co-substituted antipolar Pbca-ZrO2 with La at a cation fraction of 3.12% and H at an anion fraction of 1.56%, fully relaxed, single Zr31LaO63H SQS / HSE06 on r2SCAN+rVV10 geometries (remark: not checked against measurements) / HOMO energy relative to the polar Pca2_1 phase, anion-aligned -0.07 eV / ΔEC relative to the polar Pca21 phase (aligned at the anions) -0.16 eV
monoclinic (P21/c) Hf0.75Zr0.25O2 with Sr on 3.12% of the cation sites and compensating vacancies on 1.56% of the O sites, stress-free, one quasi-random Hf23Zr8SrO63 cell / HSE06 on r2SCAN+rVV10 geometries (remark: not checked against measurements) / HOMO energy relative to the polar Pca2_1 phase, anion-aligned 0.04 eV / ΔEC relative to the polar Pca21 phase (aligned at the anions) 0.20 eV
P21/c monoclinic phase of Hf0.5Zr0.5O2 with Al dopants on 6.25% of cation sites and P co-dopants on 6.25%, fully relaxed, single Hf14Zr14Al2P2O64 SQS / HSE06 on r2SCAN+rVV10 geometries (remark: not checked against measurements; a more distorted form of the stress-free monoclinic phase is lower) / HOMO energy relative to the polar Pca2_1 phase, anion-aligned -0.07 eV / ΔEC relative to the polar Pca21 phase (aligned at the anions) -0.10 eV
Mg,Nb:HfO2, orthorhombic Pbcn, 6.25% Mg + 12.5% Nb on cation sites, fully relaxed, single Hf26Nb4Mg2O64 SQS / HSE06 on r2SCAN+rVV10 geometries (remark: not checked against measurements) / HOMO energy relative to the polar Pca2_1 phase, anion-aligned -0.43 eV / ΔEC relative to the polar Pca21 phase (aligned at the anions) 0.04 eV
thulium-doped tetragonal ZrO2 (space group P42/nmc) with Tm on 12.5% of its cation sites and compensating vacancies on 3.12% of its O sites, fully relaxed, single Zr28Tm4O62 SQS / HSE06 on r2SCAN+rVV10 geometries (remark: not checked against measurements; 4f levels left out) / HOMO energy relative to the polar Pca2_1 phase, anion-aligned -0.09 eV / ΔEC relative to the polar Pca21 phase (aligned at the anions) 0.35 eV
antipolar ZrO2 (orthorhombic, Pbca, No. 61) with cation-site occupancies of 3.12% La and 3.12% Sc and a compensating O-site vacancy fraction of 1.56%, fully relaxed, single Zr30LaScO63 SQS / HSE06 on r2SCAN+rVV10 geometries (remark: not checked against measurements) / HOMO energy relative to the polar Pca2_1 phase, anion-aligned -0.08 eV / ΔEC relative to the polar Pca21 phase (aligned at the anions) 0.10 eV
Si,Ti:HfO2, orthorhombic Pbcn, 3.12% Si + 3.12% Ti on cation sites, fully relaxed, single Hf30SiTiO64 SQS / HSE06 on r2SCAN+rVV10 geometries (remark: not checked against measurements) / HOMO energy relative to the polar Pca2_1 phase, anion-aligned -0.23 eV / ΔEC relative to the polar Pca21 phase (aligned at the anions) 0.30 eV